Simulation summary

compound	symmetry	theory	remark	result
CoPdP	P4/nmm, No. 129	r²SCAN	-	elastic constant (C11) 281 GPa; elastic constant (C12) 145 GPa; elastic constant (C13) 140 GPa; elastic constant (C33) 382 GPa; elastic constant (C44) 54.8 GPa; elastic constant (C66) 92.5 GPa
Fe7Ge3	C2/m	r²SCAN	-	elastic constant (C11) 217 GPa; elastic constant (C12) 136 GPa; elastic constant (C13) 84.6 GPa; elastic constant (C22) 173 GPa; elastic constant (C23) 126 GPa; elastic constant (C33) 196 GPa
Ni₃Ir₂Pt₂	C2/m, No. 12	r²SCAN	-	elastic constant (C46) -22.4 GPa
Zn2Ge2AsP3	C2	r²SCAN	-	elastic constant (C11) 150 GPa; elastic constant (C12) 56.6 GPa; elastic constant (C13) 36.5 GPa; elastic constant (C22) 129 GPa; elastic constant (C23) 55.9 GPa; elastic constant (C33) 149 GPa
Ba₂MnTiSe₆	P3̄m1, No. 164	r²SCAN+rVV10	elastically unstable	elastic constant (C11) 79.3 GPa; elastic constant (C12) 32.8 GPa; elastic constant (C13) 20.2 GPa; elastic constant (C33) 85.9 GPa; elastic constant (C44) -3.4 GPa; elastic constant (C14) -2.8 GPa
Y₃Zn₉Si₂	Immm, No. 71	r²SCAN	-	elastic constant (C44) 66.2 GPa; elastic constant (C55) 61.3 GPa; elastic constant (C66) 68.1 GPa
Zr₂CoRhBi₂	Pm, No. 6	r²SCAN	-	elastic constant (C46) -9.3 GPa
Hf₂PdP₂	P6₃/mmc, No. 194	r²SCAN	-	elastic constant (C11) 265 GPa; elastic constant (C12) 183 GPa; elastic constant (C13) 111 GPa; elastic constant (C33) 209 GPa; elastic constant (C44) 85.0 GPa
SrYAgIn	F4̄3m, No. 216	r²SCAN	-	elastic constant (C11) 56.3 GPa; elastic constant (C12) 43.3 GPa; elastic constant (C44) 29.8 GPa
W₂O₂(PO₄)(P₂O₇)	P1̄, No. 2	r²SCAN+U	-	elastic constant (C44) 31.4 GPa; elastic constant (C55) 31.2 GPa; elastic constant (C66) 16.0 GPa; elastic constant (C14) 16.2 GPa; elastic constant (C15) 7.3 GPa; elastic constant (C16) 1.3 GPa
MgRhGe₂	Cmcm, No. 63	r²SCAN	-	elastic constant (C44) 44.7 GPa; elastic constant (C55) 82.9 GPa; elastic constant (C66) 39.9 GPa
Mg₄TiPt₅	P4/mmm, No. 123	r²SCAN	-	elastic constant (C11) 235 GPa; elastic constant (C12) 76.0 GPa; elastic constant (C13) 122 GPa; elastic constant (C33) 180 GPa; elastic constant (C44) 88.0 GPa; elastic constant (C66) 62.2 GPa
KVOF4	P21/c	r²SCAN	-	elastic constant (C46) 1.0 GPa
YTi₆Sn₄	R3̄m, No. 166	r²SCAN	-	elastic constant (C11) 182 GPa; elastic constant (C12) 52.0 GPa; elastic constant (C13) 54.3 GPa; elastic constant (C33) 228 GPa; elastic constant (C44) 40.9 GPa; elastic constant (C14) -13.6 GPa
Sr2CoN2	C2/m	r²SCAN	-	elastic constant (C11) 108 GPa; elastic constant (C12) 38.1 GPa; elastic constant (C13) 15.5 GPa; elastic constant (C22) 163 GPa; elastic constant (C23) 43.3 GPa; elastic constant (C33) 135 GPa
ScTaAl₄	F4̄3m, No. 216	r²SCAN	-	elastic constant (C11) 277 GPa; elastic constant (C12) 51.9 GPa; elastic constant (C44) 99.2 GPa